Q: What does r2SCAN+rVV10 give for Ba4BiSbO (space group Cmcm)?
A: The average QTAIM atomic volume of Ba is 29.6 Å^3, the average QTAIM atomic volume of Bi is 60.7 Å^3, the average QTAIM atomic volume of Sb is 58.6 Å^3 and the average QTAIM atomic volume of O is 17.3 Å^3.

Q: What does r2SCAN give for Ca₅LaS₆ (space group #12)?
A: The average QTAIM atomic volume of Ca is 13.5 Å^3, the average QTAIM atomic volume of La is 21.5 Å^3 and the average QTAIM atomic volume of S is 32.2 Å^3.

Q: What does r2SCAN give for BaCaPd2In2 (space group P-3m1)?
A: The average QTAIM atomic volume of Ba is 30.8 Å^3, the average QTAIM atomic volume of Ca is 13.4 Å^3, the average QTAIM atomic volume of Pd is 29.5 Å^3 and the average QTAIM atomic volume of In is 28.0 Å^3.

Task: estimate the r2SCAN result for ScMn5Al7 (space group Imm2).
Answer: average QTAIM atomic volume of Sc 12.1 Å^3, average QTAIM atomic volume of Mn 17.5 Å^3 and average QTAIM atomic volume of Al 13.9 Å^3

Task: estimate the r2SCAN result for SrPd₂GaSb (space group #129).
Answer: average QTAIM atomic volume of Sr 18.9 Å^3, average QTAIM atomic volume of Pd 22.6 Å^3, average QTAIM atomic volume of Ga 17.8 Å^3 and average QTAIM atomic volume of Sb 26.1 Å^3

Q: What does r2SCAN+rVV10 give for Cs₂RbHg₂Br₇ (space group #139)?
A: The average QTAIM atomic volume of Cs is 40.0 Å^3, the average QTAIM atomic volume of Rb is 30.7 Å^3, the average QTAIM atomic volume of Hg is 20.4 Å^3 and the average QTAIM atomic volume of Br is 38.6 Å^3.

Task: estimate the r2SCAN result for Hf3V4P4 (space group Immm).
Answer: average QTAIM atomic volume of Hf 13.7 Å^3, average QTAIM atomic volume of V 11.1 Å^3 and average QTAIM atomic volume of P 19.2 Å^3

Q: What does r2SCAN give for Rb₂Ir₃NbO₁₂ (space group #5)?
A: The average QTAIM atomic volume of Rb is 28.7 Å^3, the average QTAIM atomic volume of Ir is 10.7 Å^3, the average QTAIM atomic volume of Nb is 9.1 Å^3 and the average QTAIM atomic volume of O is 13.9 Å^3.

Q: What does r2SCAN+rVV10 give for K2CeSbSe4 (space group P2/m)?
A: The average QTAIM atomic volume of K is 21.6 Å^3, the average QTAIM atomic volume of Ce is 21.4 Å^3, the average QTAIM atomic volume of Sb is 22.9 Å^3 and the average QTAIM atomic volume of Se is 38.1 Å^3.

Q: What does r2SCAN give for delafossite LuAgO₂ (space group #166)?
A: The average QTAIM atomic volume of Ag is 22.5 Å^3, the average QTAIM atomic volume of Lu is 12.0 Å^3 and the average QTAIM atomic volume of O is 14.0 Å^3.

Task: estimate the r2SCAN result for YHfF₇ (space group #4).
Answer: average QTAIM atomic volume of Y 11.8 Å^3, average QTAIM atomic volume of Hf 9.8 Å^3 and average QTAIM atomic volume of F 15.6 Å^3

Task: estimate the r2SCAN+U result for Li₂CoCl₄ (space group #10).
Answer: average QTAIM atomic volume of Li 3.6 Å^3, average QTAIM atomic volume of Co 10.5 Å^3 and average QTAIM atomic volume of Cl 28.8 Å^3

Task: estimate the r2SCAN+U result for Cr₂TiO₄ (space group #141).
Answer: average QTAIM atomic volume of Cr 10.9 Å^3, average QTAIM atomic volume of Ti 8.4 Å^3 and average QTAIM atomic volume of O 14.0 Å^3

Task: estimate the r2SCAN+U result for T′-Sm2CuO4 (space group I4/mmm).
Answer: average QTAIM atomic volume of Sm 14.8 Å^3, average QTAIM atomic volume of Cu 11.7 Å^3 and average QTAIM atomic volume of O 12.6 Å^3

Task: estimate the r2SCAN result for ScZr₂Ni₄Si₄ (space group #71).
Answer: average QTAIM atomic volume of Sc 10.9 Å^3, average QTAIM atomic volume of Zr 12.9 Å^3, average QTAIM atomic volume of Ni 13.3 Å^3 and average QTAIM atomic volume of Si 16.6 Å^3

Q: What does r2SCAN give for MgZn2-type ZrRu₂?
A: The average QTAIM atomic volume of Zr is 13.7 Å^3 and the average QTAIM atomic volume of Ru is 17.7 Å^3.

Task: estimate the r2SCAN result for Sc8RuCu2 (space group C2/m).
Answer: average QTAIM atomic volume of Sc 14.1 Å^3, average QTAIM atomic volume of Ru 42.4 Å^3 and average QTAIM atomic volume of Cu 33.8 Å^3

Task: estimate the r2SCAN+rVV10 result for C4H14CuK2N6O8 (space group P21/c).
Answer: average QTAIM atomic volume of K 19.3 Å^3, average QTAIM atomic volume of Cu 11.6 Å^3, average QTAIM atomic volume of C 4.0 Å^3, average QTAIM atomic volume of O 18.0 Å^3, average QTAIM atomic volume of N 13.9 Å^3 and average QTAIM atomic volume of H 2.6 Å^3

Task: estimate the r2SCAN+rVV10 result for BaGdAgSe₃ (space group #63).
Answer: average QTAIM atomic volume of Ag 20.3 Å^3, average QTAIM atomic volume of Ba 26.9 Å^3, average QTAIM atomic volume of Gd 17.4 Å^3 and average QTAIM atomic volume of Se 32.5 Å^3

Q: What does r2SCAN+rVV10 give for Tl₂YAcSe₄ (space group #10)?
A: The average QTAIM atomic volume of Tl is 32.0 Å^3, the average QTAIM atomic volume of Y is 15.9 Å^3, the average QTAIM atomic volume of Ac is 25.3 Å^3 and the average QTAIM atomic volume of Se is 36.2 Å^3.

Task: estimate the r2SCAN result for VW₄Cr₃ (space group #123).
Answer: average QTAIM atomic volume of V 9.9 Å^3, average QTAIM atomic volume of W 17.1 Å^3 and average QTAIM atomic volume of Cr 10.8 Å^3

Task: estimate the r2SCAN+rVV10 result for Rb3La3PuSe8 (space group R-3m).
Answer: average QTAIM atomic volume of Rb 29.4 Å^3, average QTAIM atomic volume of La 22.5 Å^3, average QTAIM atomic volume of Pu 20.3 Å^3 and average QTAIM atomic volume of Se 40.9 Å^3

Q: What does r2SCAN give for Y₅Mg₄Ru (space group #123)?
A: The average QTAIM atomic volume of Y is 21.6 Å^3, the average QTAIM atomic volume of Mg is 29.3 Å^3 and the average QTAIM atomic volume of Ru is 34.1 Å^3.

Q: What does r2SCAN+rVV10 give for Ag2BiGeSe4 (space group Pmn21)?
A: The average QTAIM atomic volume of Ag is 22.1 Å^3, the average QTAIM atomic volume of Bi is 29.2 Å^3, the average QTAIM atomic volume of Ge is 16.1 Å^3 and the average QTAIM atomic volume of Se is 28.5 Å^3.

Q: What does r2SCAN give for Hf₂Nb₂Au (space group #139)?
A: The average QTAIM atomic volume of Hf is 16.1 Å^3, the average QTAIM atomic volume of Nb is 19.4 Å^3 and the average QTAIM atomic volume of Au is 24.9 Å^3.

Task: estimate the r2SCAN result for LiY₂IrO₆ (space group #14).
Answer: average QTAIM atomic volume of Li 2.9 Å^3, average QTAIM atomic volume of Y 12.1 Å^3, average QTAIM atomic volume of Ir 11.0 Å^3 and average QTAIM atomic volume of O 12.5 Å^3

Q: What does r2SCAN give for Sr5Al9 (space group R-3m)?
A: The average QTAIM atomic volume of Sr is 20.8 Å^3 and the average QTAIM atomic volume of Al is 27.7 Å^3.

Task: estimate the r2SCAN+rVV10 result for Cu₄HfTe₄ (space group #121).
Answer: average QTAIM atomic volume of Cu 16.5 Å^3, average QTAIM atomic volume of Hf 15.1 Å^3 and average QTAIM atomic volume of Te 34.1 Å^3

Q: What does r2SCAN+rVV10 give for Janus SnSeS?
A: The average QTAIM atomic volume of Sn is 15.6 Å^3, the average QTAIM atomic volume of Se is 30.3 Å^3 and the average QTAIM atomic volume of S is 28.1 Å^3.

Q: What does r2SCAN+U give for SrCo₂V₂O₈ (space group #110)?
A: The average QTAIM atomic volume of Sr is 17.2 Å^3, the average QTAIM atomic volume of Co is 8.8 Å^3, the average QTAIM atomic volume of V is 7.4 Å^3 and the average QTAIM atomic volume of O is 13.7 Å^3.

Task: estimate the r2SCAN result for Nb₁₂ZnAl₃ (space group #47).
Answer: average QTAIM atomic volume of Nb 17.9 Å^3, average QTAIM atomic volume of Zn 16.5 Å^3 and average QTAIM atomic volume of Al 15.2 Å^3

Task: estimate the r2SCAN+rVV10 result for C14H17NO3 (space group P-1).
Answer: average QTAIM atomic volume of C 9.3 Å^3, average QTAIM atomic volume of H 5.8 Å^3, average QTAIM atomic volume of O 17.6 Å^3 and average QTAIM atomic volume of N 12.7 Å^3